Computed values

Within r²SCAN+U, tetragonal VSe2O6 (P4cc) is found to have a mean V Bader volume of 7.3 Å3, a mean Se Bader volume of 14.8 Å3 and a mean O Bader volume of 14.6 Å3.
AgRhO3 (Pmma) was studied in DFT (r2SCAN), where its mean Ag Bader volume equals 15.7 Å3, its mean Rh Bader volume equals 10.9 Å3 and its mean O Bader volume equals 10.5 Å3.
Within DFT (r2SCAN), tetragonal Cs2RaAm2O7 (I4/mmm) is found to have a mean Cs Bader volume of 34.1 Å3, a mean Ra Bader volume of 25.6 Å3, a mean Am Bader volume of 14.5 Å3 and a mean O Bader volume of 14.7 Å3.
Ti2V4Si3C3 (C2/c) was studied in DFT (r2SCAN), where its mean Ti Bader volume equals 8.9 Å3, its mean V Bader volume equals 8.9 Å3, its mean Si Bader volume equals 17.8 Å3 and its mean C Bader volume equals 11.0 Å3.
Na2Sc2ThTe6 (C2/m) was studied in r²SCAN+rVV10, where its mean Na Bader volume equals 10.0 Å3, its mean Sc Bader volume equals 12.0 Å3, its mean Th Bader volume equals 23.5 Å3 and its mean Te Bader volume equals 47.5 Å3.
Within DFT (r2SCAN), monoclinic Co2Te5 (C2/c) is found to have a mean Co Bader volume of 12.5 Å3 and a mean Te Bader volume of 27.6 Å3.
monoclinic Nd2MgSnO6 (P21/c) was studied in DFT (r2SCAN), where its mean Nd Bader volume equals 16.1 Å3, its mean Mg Bader volume equals 4.5 Å3, its mean Sn Bader volume equals 9.5 Å3 and its mean O Bader volume equals 13.4 Å3.
orthorhombic Nb6Ru5Cu (Immm) was studied in DFT (r2SCAN), where its mean Nb Bader volume equals 13.6 Å3, its mean Ru Bader volume equals 18.5 Å3 and its mean Cu Bader volume equals 13.8 Å3.